Task: estimate the B3LYP-D4/C-PCM result for the second transition state in the aqueous cleavage of the Si-N bond of Si(OH)3-NHSiH3 (a cluster model of silicon nitride) by water (helped by NH4⁺) (3 further explicit waters, etchant at 1 mol/L, associative path; at this point: 2 H transfers).
Answer: internuclear distance of the scissile Si–N bond to the leaving group 1.962 Å and magnitude of the imaginary wavenumber 1018 1/cm

Q: What does rev-vdW-DF2 give for SiH3F* → SiH3* + F* on the Si-terminated tetragonal WSi2(112) surface (remark: this method missed its lab check)?
A: The energy barrier for the surface reaction from the adsorbed initial state is 0.57 eV and the transition-state energy referenced to the vapor-phase reactant is 0.29 eV.

Q: What does r2SCAN give for substitutional C on the O site near the a-SiO2/a-InGaZnO4 interface, model 2 (6.6 Å into the amorphous InGaZnO4 from interface 1) (remark: one site in one model; one charge is only metastable; the glass itself may hold the carrier; includes a wider rearrangement of the stack; an unsure charge correction; the same calculation in HSE06 missed its lab check)?
A: The ε(+4/-2) − E_VBM, a-InGaZnO4 is 1.73 eV.

Q: What does RPBE ΔSCF on r²SCAN+rVV10 geometries give for a surface Ru atom (bonded to 6 Al and 4 Ru, and to O of the adsorbate; 0.1 Å above the adsorbate-free surface's top heavy atom; one of 2 alike) beside reacted W(CO)6 (split into C4O4W (on Al and Ru) and 2 × CO (on Ru)) on bare (110) face of RuAl (coverage 1.00 per nm²) (remark: its lab check passed, but had no case like this; other products may be lower)?
A: The Ru 3d5/2 BE shift from the substrate signal is -0.01 eV.

Task: estimate the HSE06 ΔSCF on r²SCAN+rVV10 geometries result for an Al atom (bonded to 2 C and Cl, and to F of the surface) of intact adsorbed AlMe2Cl on α-cristobalite SiO2(101) with 4.9 F per nm² (coverage 0.61 per nm²) (remark: its lab check passed, but had no case like this; its calibration, in a metal, may not carry over).
Answer: Al 2p3/2 core ionization energy (relative to the vacuum level of the surface with no adsorbate, calibrated using one experimental peak) 79.65 eV

Task: estimate the transition-state theory on rev-vdW-DF2//r²SCAN+rVV10 result for the reaction HfCp(NMe2)3 → Hf(C5H5)(NMe2)2* + NMe2* (HfCp(NMe2)3 = (cyclopentadienyl)tris(dimethylamido)hafnium) on amorphous Ta2O5 with 4.7 OH per nm² (1.27 nm² cell, gas at 10 Pa) (remark: this method missed its lab check on sticking probabilities; one patch of a glass that a learned potential made; the slab has a lower form; with estimated vibrations).
Answer: log10 of the rate constant from the adsorbed state in s⁻¹ at 250 °C 10.1

Task: estimate the r2SCAN result for LuRu intermetallic (Pm-3m) (remark: not checked against measurements).
Answer: Sharvin conductance per unit area through the (001) plane 0.984 ×10¹⁵ S/m², Sharvin conductance per unit area through the (110) plane 1.09 ×10¹⁵ S/m², Sharvin conductance per unit area through the (111) plane 1.11 ×10¹⁵ S/m² and mean ballistic G/A, averaged over all planes 1.07 ×10¹⁵ S/m²

Q: What does ωB97M-V//PBE0-D3(BJ) give for the gas-phase reaction Pt(mmp)2 → Pt(mmp) + mmp (mmp: 1-methoxy-2-methyl-2-propoxo) (remark: not checked against measurements)?
A: The bond dissociation enthalpy, ΔH_298 is 409.6 kJ/mol, the Gibbs free energy of reaction at 298 K and 1 bar is 336 kJ/mol, the Gibbs free energy of reaction at 500 K and 1 bar is 284 kJ/mol and the Gibbs free energy of reaction at 700 K and 1 bar is 234 kJ/mol.

Task: estimate the r²SCAN+rVV10 result for (Zn, Hf)-codoped w-AlN with Zn on 16.7% and Hf on 16.7% of cation sites ((0001) film at -1% biaxial strain, one quasi-random Al32Zn8Hf8N48 cell, single domain).
Answer: clamped-ion term e33^(0) -0.65 C/m², piezoelectric tensor component e33, internal-displacement contribution 2.51 C/m² and clamped-ion elastic constant C33 433 GPa

Task: estimate the r²SCAN+rVV10 result for the etch step NF3(g) → F (on 2 Cu) + NF2 (on 2 Cu) (NF3 breaking its N-F bond) on bare Cu(110) (1.08 nm² cell).
Answer: Bader atomic charge of the reacting nitrogen atom in the transition-state structure 0.70 e and Bader atomic charge of the reacting fluorine atom in the transition-state structure -0.35 e

Q: What does r2SCAN give for an In atom (bonded to 5 O; 3.87 Å from the defect) at interstitial H (charge -1; as H on metal; nearest metals Zn at 1.6 Å, In at 1.8 Å, In at 3.0 Å, Ga at 3.2 Å and In at 3.2 Å) in amorphous mixed oxide of indium, gallium and zinc in the atomic proportions 4:1:1 (remark: such values missed their lab check, which had only other elements; a learned potential made the glass; usually not the lowest form at this charge)?
A: The ¹¹⁵In quadrupolar coupling constant C_Q is -208 MHz and the EFG tensor asymmetry is 0.74.

Task: estimate the r²SCAN+rVV10 result for O-deficient, Mg-doped monoclinic ZrO2 (P21/c), 3.12% of cation sites holding Mg and 1.56% of O sites empty for charge neutrality (clamped to the polar phase's (111) plane at +3% biaxial strain, in its own lowest orientation, one quasi-random Zr31MgO63 cell) (remark: not checked against measurements; the polar phase is strongly distorted).
Answer: ΔE vs. polar Pca21 film -42.8 meV per formula unit

Q: What does rev-vdW-DF2 give for EtCp adsorbed on Ni-terminated δ-Ni2Si(100) (axes b < a < c) (remark: this method missed its lab check)?
A: The formation energy referenced to gas-phase CH4 and H2 is 5.38 eV.

Q: What does r²SCAN+rVV10 give for the antipolar Pbca phase of ZrO2 with Gd and Ta substituted on 3.12% and 3.12% of the cation sites, respectively (stress-free, one quasi-random Zr30GdTaO64 cell)?
A: The V/N_cation is 33.75 Å³.

Q: What does PBEsol give for rutile-type TiO2 ((101) film strained 50% of the way to the lattice of MoO2, space group P1, the ideal rutile cell's axes) (remark: the same calculation in r2SCAN+rVV10 missed its lab check; r2SCAN+rVV10 missed a lab check of how strain shifts anatase's soft mode; undoped rutile TiO2 comes out much too soft)?
A: The soft phonon frequency for polarization along a is 92 1/cm, the soft-mode frequency (E ∥ b) is 103 1/cm, the frequency of the soft mode polarized along c is 92 1/cm, the relative weight of the soft mode in the phonon part of the permittivity (E ∥ a) is 0.35, the soft-mode dielectric strength normalised to the sum over all polar phonons (E ∥ b) is 0.39 and the fractional soft-mode contribution to ε_ion along c is 0.77.

Q: What does B3LYP-D4/C-PCM give for the aqueous oxidation of the Si-Si bond of SiH(SiH3)2-SiH3 (a cluster model of silicon) by H2SO5 (3 further explicit waters, etchant at 1 mol/L, its parts already together, one-step oxidation) (remark: this method missed its lab check)?
A: The free energy rise between the two structures that determine the ωB97M-V barrier (25 °C) is 109.5 kJ/mol.

Q: What does transition-state theory on r²SCAN+rVV10 with PBEsol's prefactor give for a single Rh adatom at a close-packed step of Ta(110) (remark: this method missed its lab check on barriers; the program warned about an electronic state; the slab's magnetism may be an artefact)?
A: The single-path rate of adatom descent at the step via the hopping mechanism at 25 °C is 9.4e-16 s⁻¹, the single-path rate of adatom descent at the step via the hopping mechanism at 100 °C is 2.8e-10 s⁻¹, the single-path rate of adatom descent at the step via the hopping mechanism at 250 °C is 0.00048 s⁻¹ and the single-path rate of adatom descent at the step via the hopping mechanism at 400 °C is 1.4 s⁻¹.

Q: What does rev-vdW-DF2 on r²SCAN+rVV10 geometries give for the reaction Si-O + HBr → Si-Br + H-O of one molecule with one Si-O bond in organosilicate glass (SiCOH) with CH2 as a quarter of its bridges (modelled as Si32C16O48H32) (at one 1.6 Å bond picked as typical, with the attacked Si bonded to 4 O, and the leaving O to 2 Si at an angle of 158° to the bond) (remark: the same calculation in r2SCAN+rVV10 missed its lab check on reaction energies; the glass is a bond-switching model; the attacked bond doesn't fully break)?
A: The E(product) − E(empty glass) − E(free molecule) is 1.19 eV.

Q: What does ωB97M-V//ωB97X-D3(BJ) give for the gas-phase dissociative electron attachment e⁻ + Co(allyl)(CO)2 → Co(CO)2⁻ + allyl (remark: not checked against measurements; the double hybrid and the other functionals disagree; a ground state's spin is unsure; spin-contaminated)?
A: The 0 K thermochemical limit for the reaction is 1.69 eV.

Task: estimate the HSE06 on r²SCAN geometries result for an O atom (neighbours Zn at 1.93 Å (which has 4 O), In at 2.09 Å (5 O), In at 2.23 Å (6 O); H at 2.02 Å; 2.02 Å from the defect) with the most spin in its sphere at interstitial H (charge 0; as H on metal; nearest metals Zn at 1.8 Å, Ga at 2.2 Å, In at 2.5 Å, Ga at 3.2 Å and Ga at 3.4 Å) in amorphous In-Ga-Zn oxide (In:Ga:Zn = 2:3:1) (remark: a learned potential made the glass; the structure isn't a minimum in HSE06; this form is never the stable one in HSE06).
Answer: spin-up minus spin-down s-electron count in the atomic PAW sphere 0.011 electrons and spin-up minus spin-down p occupancy of the atom's PAW sphere 0.296 electrons

Q: What does PBEsol give for a TiO2/SnO2 superlattice (anatase structure, (100) orientation) (1 and 1 cation planes in turn, stress-free, space group Pmma, the ideal anatase cell's axes, single domain at 0 K and fixed strain) (remark: the same calculation in r2SCAN+rVV10 missed its lab check)?
A: The out-of-plane dielectric constant between fields of ±1 MV/cm is 66.4, the ΔP⊥ at an out-of-plane field of 1 MV/cm is 5.79 μC/cm2 and the energy storage density at 1 MV/cm perpendicular to the layers is 2.71 J/cm³.

Q: What does HSE06 give for an O vacancy with added 2 F near the interface of amorphous Al2O3 on bixbyite In2O3(001) (7.3 Å into the bixbyite In2O3 from interface 1) (remark: one site in one model; not checked against measurements)?
A: The binding energy (positive if bound) relative to 2 separate atoms of interstitial F 7.2 Å into the bixbyite In2O3 (Fermi level at the VBM of bixbyite In2O3) is -1.67 eV, the binding energy (positive if bound) relative to 2 separate atoms of interstitial F 7.2 Å into the bixbyite In2O3 (Fermi level at mid-gap of bixbyite In2O3) is 3.53 eV and the binding energy (positive if bound) relative to 2 separate atoms of interstitial F 7.2 Å into the bixbyite In2O3 (Fermi level at the CBM of bixbyite In2O3) is 4.07 eV.

Q: What does r²SCAN+rVV10 give for the reaction Al(hfac)2* + F* → Al vacancy + AlF(hfac)2(g) at a top Al atom (originally bonded to 3 F and 3 O) on F-terminated α-Al2O3(0001) (10.2 F/nm²) (in a rebuilt form of the surface, 1.37 nm² cell) (remark: not checked against measurements; a state may be metastable; the starting site has a lower form; the surface has many rebuilt forms, and lower ones may exist)?
A: The E_des(etch product) is 4.83 eV.

Task: estimate the r²SCAN+rVV10 result for antimony-doped Hf0.5Zr0.5O2 in the polar Pca2_1 phase, Sb on 6.25% of cation sites with compensating V_O on 1.56% of O sites (stress-free, one quasi-random Hf15Zr15Sb2O63 cell, uniform polarization reversal with oxygen crossing the cation planes, through Pbcm).
Answer: volume per cation at the transition state 33.08 Å³ and calculated energy gap (at the transition state) 2.71 eV

Task: estimate the LAK result for La2Ir7 (R-3m) (r2SCAN structure).
Answer: resistivity–mean free path product for transport along a, constant-λ approximation 14.6 ×10⁻¹⁶ Ω m², ρ₀λ product along c (constant mean free path approximation) 20.9 ×10⁻¹⁶ Ω m² and resistivity times electron mean free path (same λ for all states, from the directional mean of the conductivity) 16.3 ×10⁻¹⁶ Ω m²

Task: estimate the r²SCAN+rVV10 result for wurtzite GaN with Ca on 8.33% of the cation sites and Ti on 8.33% of the cation sites (stress-free, one quasi-random Ga40Ca4Ti4N48 cell, uniform polarization reversal through the layered hexagonal structure).
Answer: volume per cation at the transition state 22.85 Å³, c/a at the transition state 1.366 and calculated energy gap (at the transition state) 1.81 eV

Q: What does RPBE//rev-vdW-DF2 give for the reaction SiHN(CH3)2* → N(CH3)2* + SiH* on Si-terminated IrSi(011) (axes b < a < c) (remark: not checked against measurements)?
A: The reaction energy E_rxn, non-interacting separate adsorbates is 0.34 eV.

Task: estimate the r²SCAN on r²SCAN+rVV10 geometries result for a surface O atom (bonded to 2 Hf, and to Hf of the adsorbate; level with the adsorbate-free surface's top heavy atom) beside the adsorbed product of the step Hf(NEtMe)4 → Hf(NEtMe)3* + NEtMe* on clean (-111) face of HfO2 in the monoclinic phase (coverage 0.76 per nm²) (remark: the product may have lower forms).
Answer: Bader atomic charge q(O) in the electronic ground state -1.26 e and Bader charge of O with the core hole (hole charge included) -0.77 e

Q: What does PBEsol give for the band of the Si-Si stretch of SiH2 bonded to C and Si (mixed with the motion of the slab's own bonds; one mode per cell) at the reacting site after the step SiH3CH3(g) → SiH2CH3* + H* (at an adatom and the nearest rest atom (bare Si and bare Si)) on clean Si(111)-2×2 with adatoms (1.5 nm² cell) (remark: not checked against measurements; the product may have lower forms; rough, from few k-points)?
A: The infrared intensity per cell, sum of the two in-plane polarizations is 0.0 km/mol.

Q: What does PBE0-D3(BJ) give for gaseous Sn(NHMe)4?
A: The d(Sn-N), centre to ligand is 2.019 Å, the q(Sn) of the central atom, IAO is 1.51 e and the Bader charge of the central Sn atom is 2.17 e.

Task: estimate the PBE0-D3(BJ)//ωB97X-D3(BJ) result for electron ionization of gaseous ZrF4(OH2) with neutral loss of ZrF4 to leave H2O⁺ and 2 free electrons (remark: not checked against measurements).
Answer: 0 K thermochemical limit for the reaction 13.05 eV

Task: estimate the r²SCAN+rVV10 result for a free-standing (100) slab of monoclinic (P21/c) Hf0.5Zr0.5O2 with 7 cation layers (Hf and Zr in alternate planes, bare) (remark: not checked against measurements).
Answer: interlayer spacing between cation layers 1 and 2 (numbered from the surface with the higher vacuum level) 2.202 Å, interlayer spacing between cation layers 2 and 3 (numbered from the surface with the higher vacuum level) 2.797 Å, interlayer spacing between cation layers 3 and 4 (numbered from the surface with the higher vacuum level) 2.246 Å, interlayer spacing between cation layers 4 and 5 (numbered from the surface with the higher vacuum level) 2.791 Å, interlayer spacing between cation layers 5 and 6 (numbered from the surface with the higher vacuum level) 2.219 Å and interlayer spacing between cation layers 6 and 7 (numbered from the surface with the higher vacuum level) 2.736 Å